Computed values

Zn2Ca in Imma by PBEsol -> near-Fermi-level density of states (DOS, window half-width ≈ 0.2 eV) 0.516 states/eV per atom, unscreened plasma energy averaged over polarisation directions 4.559 eV, bulk resistivity × MFP, directional mean 15.02 10⁻¹⁶ Ω m²
ScCd2Ge in P4/mmm by PBEsol -> near-Fermi-level density of states (DOS, window half-width ≈ 0.2 eV) 0.371 states/eV per atom, VRH shear modulus G 38.62 GPa, Young's modulus (Voigt–Reuss–Hill average) 99.74 GPa, C11 133.1 GPa, C12 70.51 GPa, C13 52.92 GPa
Ag3Mg5 in Cmmm by r²SCAN+SOC -> near-Fermi-level density of states (DOS, window half-width ≈ 0.2 eV) 0.266 states/eV per atom
tetranickel nitride in Pm-3m by mBEEF -> near-Fermi-level density of states (DOS, window half-width ≈ 0.2 eV) 1.029 states/eV per atom, spin polarization near EF -59.97 %, maximum local spin moment 0.884 μB
BAl3N2As2 in P3m1 by HISS -> near-Fermi-level density of states (DOS, window half-width ≈ 0.2 eV) 0.070 states/eV per atom
PtNbTi2 in Fm-3m by WC+SOC -> near-Fermi-level density of states (DOS, window half-width ≈ 0.2 eV) 0.993 states/eV per atom, mean Fermi speed 2.725 10⁵ m/s
ordered Ge0.25Sn0.625Si0.125 in Cmm2, -3% (001) biaxial strain by LDA -> near-Fermi-level density of states (DOS, window half-width ≈ 0.2 eV) 0.120 states/eV per atom
Hf4ScN4 in I4/m by r2SCAN -> near-Fermi-level density of states (DOS, window half-width ≈ 0.2 eV) 0.324 states/eV per atom
Ga5RuHf in P4/mmm by vdW-DF3-opt1 -> near-Fermi-level density of states (DOS, window half-width ≈ 0.2 eV) 0.379 states/eV per atom
InTi2C in R3m by LAK -> near-Fermi-level density of states (DOS, window half-width ≈ 0.2 eV) 0.284 states/eV per atom, mean Fermi speed 4.825 10⁵ m/s
InSeH in P-1, on the lattice of AuSeH by rVV10 -> near-Fermi-level density of states (DOS, window half-width ≈ 0.2 eV) 0.359 states/eV per atom
SnAg5 in P-62m by PBEsol -> near-Fermi-level density of states (DOS, window half-width ≈ 0.2 eV) 0.307 states/eV per atom